Simulation summary

When an added hydrogen atom in amorphous Ta50Si20N30 (mean of the model structures) is calculated with r²SCAN on a learned potential's geometries (remark: a learned potential made the glass), the mean hop length along the easiest endless path is 1.7 Å.